DFT results

## Ca4PSbBr2 (P2/m)
DFT-HSE06 results
calculated Eg^dir: 1.657 eV